Computed values

r2SCAN+U+rVV10 predicts that NiMoO4 [P2/c] has a shear modulus of elasticity of 46 GPa and an E of 112 GPa.

r2SCAN meta-GGA predicts that KNaThIn2Pb3 [Pmm2] has a shear modulus of elasticity of 19 GPa and an E of 49 GPa.